formula; space group; method; magnetization M [μB/atom]
RhFeF₈; C2/m; r²SCAN+U; 0.00
LaRhSi; P4/nmm; GGA-PBE; 0.00
Au₂BaSe₂; C2; r²SCAN+rVV10; 0.00
TaTiB₃; Cmcm; GGA-PBE; 0.00